Task: estimate the r2SCAN+D3(BJ) result for C5H4N2O3Te2 in P-1, no. 2.
Answer: calculated smallest valence-to-conduction band gap at the same k-point 2.158 eV

Q: What does PBEsol+DMFT give for strontium titanium iron oxide (Sr3TiFe2O9) in P4/mmm, no. 123 (+1.6% uniaxial strain parallel to [110])?
A: The calculated electronic band gap is 0.00 eV.

Task: estimate the PET-OMat-S+D3(BJ) (machine-learned potential) result for C26H10N4 in P-1 (at 8 GPa) (remark: without LO-TO splitting).
Answer: highest-frequency Γ mode without LO–TO splitting 3213 cm-1

Q: What does rev-vdW-DF2 give for CaAu2GeS2Se2 in C2, no. 5 (-1.2% biaxial strain parallel to (100))?
A: The volume is 24.5 Å³ per atom.